YHSe$_{2}$, neutral yttrium vacancy defect in a sheet, 32 atoms/cell | HSE06 | calculated largest energy gap near the Fermi level: 1.244 eV | calculated energy separation between the highest filled and lowest empty states: 0.349 eV | cell spin magnetic moment: 1 μB | maximum local spin moment: 0.145 μB
Hf3Zr3FeBi2 (space group P31m), Ti substituting for Zr, 1 in 9 | r2SCAN-L | electronic DOS in a window of about ±0.4 eV centered on the Fermi energy: 0.825 states/eV per atom
HfSe$_{2}$ (hafnium diselenide), tellurium replacing selenium in a sheet, substituted fraction x = 1/32 | LDA | calculated largest energy gap near the Fermi level: 0.579 eV | calculated energy separation between the highest filled and lowest empty states: 0.579 eV
HfTi$_{3}$C$_{2}$N$_{2}$ (space group R3m, #160) | MACE-MPA-0 (machine-learned potential) | C44: 200.1 GPa | Poisson's ratio (Voigt–Reuss–Hill average): 0.223 | isotropic aggregate V$_{P}$: 8.419 km/s | polycrystalline shear wave velocity: 5.026 km/s | θ$_{D}$^el: 756.2 K